{"compound": "unimolecular decomposition of CrOBr(g) to CrBr(g) and O(g)", "method": "B2GP-PLYP-D3(BJ)//ωB97X-D3(BJ)", "remark": "not checked against measurements; spin-contaminated", "0 K bond dissociation energy [eV]": 4.45}
{"compound": "gas-phase dissociation AlH2Me → AlH2 + CH3", "method": "PBE0-D3(BJ)//ωB97X-D3(BJ)", "remark": "not checked against measurements", "0 K bond dissociation energy [eV]": 3.35}